Calculated properties

CSV2 (R-3m) was studied in SG4, where its calculated band gap equals 0.0 eV. Within PBEsol+DMFT, a (110) slab of Al2CrMn (P4mm) (film thickness 4.1 Å) is found to have a calculated band gap of 0.0 eV.